First-principles data

At the r²SCAN level, ZrTi3Fe4Sb4 (P-43m, #215) (partner: sapphire(0001)) shows a W_adh with a sapphire (0001) substrate from r²SCAN of 2.24 J/m^2. At the r²SCAN level, Zr6CuSn2 (I4/mcm, #140) shows a W_adh with a sapphire (0001) substrate from r²SCAN of 2.10 J/m^2 and a wetting ratio on sapphire(0001) (r2SCAN) of 0.60. According to r²SCAN, Hf2OsZn (P4/mmm) has a W_adh with a sapphire (0001) substrate from r²SCAN of 2.92 J/m^2. According to r²SCAN, Zr2OsZn (Fm-3m, #225) (partner: sapphire(0001)) has a W_adh with a sapphire (0001) substrate from r²SCAN of 3.20 J/m^2 and a wetting ratio on sapphire(0001) (r2SCAN) of 0.88. According to r²SCAN, TiTa3Fe4Sb4 (P-43m) (partner: sapphire(0001)) has a W_adh with a sapphire (0001) substrate from r²SCAN of 2.14 J/m^2 and a wetting ratio on sapphire(0001) (r2SCAN) of 0.57. At the r²SCAN level, ScNiAl (Cmcm, #63) (partner: sapphire(0001), face: (0 0 1)) shows a W_adh with a sapphire (0001) substrate from r²SCAN of 2.70 J/m^2. At the r²SCAN level, Ta3Mo2B2 (Cmmm) (partner: sapphire(0001)) shows a W_adh with a sapphire (0001) substrate from r²SCAN of 0.93 J/m^2, a wetting ratio on sapphire(0001) (r2SCAN) of 0.14 and an interfacial energy with sapphire(0001) (r2SCAN) of 4.26 J/m^2.